{"compound": "clean c-TaN(100) with a distorted structure", "system": "surface Ta atom (bonded to 5 N, and to Xe of the adsorbate; 0.7 Å below the adsorbate-free surface's top heavy atom) beside reacted XeF2 (split into Xe (on Ta) and 2 × F (on Ta)), coverage = 0.65/nm2", "method": "RPBE ΔSCF on r²SCAN+rVV10 geometries", "remark": "its lab check passed, but had no case like this; the thin slab distorts; the surface is metastable, as it has a lower form; the slab is probably too thin, so it may be 0.4 eV off; other products may be lower", "Ta 4f7/2 binding energy shift relative to the substrate peak [eV]": -0.08}